MnTe in Fm-3m; LDA (remark: doubtful); average DOS within approximately ±0.2 eV of the Fermi level 0.875 states/eV per atom
Pb2Zr2P3Cl3 in P-6m2, using the Pb2Ti2P3Cl3 cell parameters; WC; average DOS within approximately ±0.2 eV of the Fermi level 0.395 states/eV per atom
Fe5Pt2Ni3 in P2/m, under 12 GPa; PBEsol; average DOS within approximately ±0.2 eV of the Fermi level 0.659 states/eV per atom; spin polarization P close to the Fermi level -27.30 %; largest local magnetic moment (spin contribution) 2.583 μB
K2ZrWO6 in P4/mmm, under 9 GPa; revTPSS; average DOS within approximately ±0.2 eV of the Fermi level 0.099 states/eV per atom
TeMoO6 in Pmm2; LDA (remark: doubtful); average DOS within approximately ±0.2 eV of the Fermi level 0.141 states/eV per atom
HfTiO2 in R-3m, under 10 GPa; PBE; average DOS within approximately ±0.2 eV of the Fermi level 0.592 states/eV per atom; average Fermi velocity 4.223 10⁵ m/s
Tc2N in P63/mmc; PBE; average DOS within approximately ±0.2 eV of the Fermi level 0.536 states/eV per atom
L10 NiFe in P4/mmm, +1.5% uniaxial strain along [001]; revPBE; average DOS within approximately ±0.2 eV of the Fermi level 0.629 states/eV per atom; average Fermi velocity 4.616 10⁵ m/s; spin polarization P close to the Fermi level -43.57 %; largest local magnetic moment (spin contribution) 2.665 μB [experimental value: unstrained Fe0.5Ni0.5 (alloy, Fm-3m): ordered moment = 2.6 μB (for Fe, neutron diffraction and magnetometry)]
C15 ZrCo2 in Fd-3m, on the lattice of ZrCr2; RPBE; average DOS within approximately ±0.2 eV of the Fermi level 1.334 states/eV per atom; spin polarization P close to the Fermi level -46.68 %; largest local magnetic moment (spin contribution) 1.006 μB
NbW2 in Fmmm, (001) in-plane biaxial strain of +2.4%; LAK; average DOS within approximately ±0.2 eV of the Fermi level 0.460 states/eV per atom; average Fermi velocity 7.152 10⁵ m/s
CoBiTe in P2/m, -1.2% uniaxial strain along [100]; PBE; average DOS within approximately ±0.2 eV of the Fermi level 0.555 states/eV per atom; strain energy Es 0.836 meV atom⁻¹; σ (uniaxial, tension positive) -1.016 GPa
Fe6CoMnNi2 in P4mm; PBEsol (remark: doubtful); average DOS within approximately ±0.2 eV of the Fermi level 1.160 states/eV per atom; spin polarization P close to the Fermi level 8.44 %; largest local magnetic moment (spin contribution) 2.368 μB